First-principles data

* SrBa2PbTe4 (space group P2/m): WC orientationally averaged effective hole mass (harmonic average) 0.503 m_e
* AgCuSbO<sub>3</sub> (space group Pc): PBEsol+U+D3(BJ) orientationally averaged effective hole mass (harmonic average) 2.885 m_e
* ZnBa<sub>2</sub>S<sub>3</sub> (space group Pnma): r2SCAN orientationally averaged effective hole mass (harmonic average) 0.792 m_e
* MnMgF<sub>6</sub> (space group P312): WC (remark: doubtful) orientationally averaged effective hole mass (harmonic average) 5.152 m_e
* Al<sub>3</sub>Ga<sub>3</sub>Sb<sub>2</sub>PAs<sub>3</sub> (space group Cm), uniaxially strained by +3% along [100]: PBEsol orientationally averaged effective hole mass (harmonic average) 0.144 m_e, strain energy 6.641 meV atom⁻¹, uniaxial stress σ (positive in tension) 2.990 GPa
* AlBN<sub>2</sub> (space group Aem2): LDA orientationally averaged effective hole mass (harmonic average) 0.985 m_e
* Pb3Nb2O8 (space group R-3m): LDA orientationally averaged effective hole mass (harmonic average) 0.891 m_e
* Ge<sub>2</sub>H<sub>12</sub>B<sub>2</sub>N<sub>2</sub> (space group P2<sub>1</sub>/c), at 4 gigapascals: MS-PBEl orientationally averaged effective hole mass (harmonic average) 1.373 m_e